Computed values

Ba2MnNbO6 [I4/mmm] by r²SCAN+rVV10 → atomic volume 13.3 Å³ per atom
BaSc2F8 [Cmmm] by r²SCAN+rVV10 → bulk modulus B 58 GPa